Calculated properties

compound; space group; system; method; remark; surface formation energy [J m⁻²]
monoclinic Na2SnSe3; Cc, No. 9; (010) surface; r²SCAN+rVV10; perhaps lowered by a distortion; 0.38
tetragonal LuPt3B; P4mm, No. 99; (111) surface; r²SCAN; -; 1.54